{"compound": "monoclinic Ag4MgF7", "space_group": "C2/m", "method": "r²SCAN", "states at the Fermi level per eV per atom of its element (Ag 4d)": 0.76, "states at the Fermi level per eV per atom of its element (F 2p)": 0.19}
{"compound": "monoclinic C9H11ClN6O2", "space_group": "P21", "method": "r2SCAN+rVV10 shifted to the HSE06 gap", "onset of direct absorption at 1 per μm [eV]": 3.55, "calculated onset above band gap [eV]": 0.03, "onset of direct absorption at 10 per μm [eV]": 3.55, "direct absorption at 589 nm [per μm]": 0.00, "efficiency of an ideal solar cell 0.5 μm thick by direct absorption [%]": 1.1}